Simulation summary

## LiAg2NbSe4 (P-42m)
r²SCAN+rVV10 results
dE_g/dP: -54.8 meV/GPa
calculated volume deformation potential of the band gap aV: 0.98 eV
calculated V(∂Eg^dir/∂V): 0.78 eV
bulk modulus (K): 17.8 GPa

## Y3SBr7 (P3m1)
r²SCAN+rVV10 shifted to the HSE06 gap results
zero-frequency electronic refractive index: 1.93
ε∞: 3.73
index of refraction at 589 nm: 1.99
long-wavelength birefringence: 0.064
birefringence (λ = 589 nm): 0.074
Abbe no.: 24

## KLiCuI3 (P21/m)
r²SCAN+rVV10 results
mean Bader atomic volume of potassium: 21.7 Å3
mean Bader atomic volume of lithium: 4.2 Å3
mean Bader atomic volume of copper: 15.1 Å3
mean Bader atomic volume of iodine: 48.3 Å3

## Nb6FeSn2 (P-62m)
r²SCAN results
DOS at the Fermi level (SOC included): 0.62 per eV per atom